Formula  Symmetry  System  Theory  Cell volume per atom [Å3/atom]
wolframite-type gallium orthotantalate  -  under biaxial strain of +1% in the (010) plane  hybrid DFT (HSE06)  11
ordered TiTa0.5Nb0.5RuAl5  I4/mmm, no. 139  -  HISS  15